r2SCAN+U+rVV10 gives Cl₆TcV [P3̄1m, #162] a largest atomic magnetic moment of 2.49 μ_B and a saturation magnetic polarisation J_s of 0.35 T.

r2SCAN+D4 gives TaTe₂ [P3̄m1, #164] a largest atomic magnetic moment of 0.46 μ_B, a saturation magnetic polarisation J_s of 0.00 T, an absolute DOS spin polarization at E_F of 0.0 % and a FM stabilisation energy against the most favourable competing order of 0.0 meV per magnetic atom.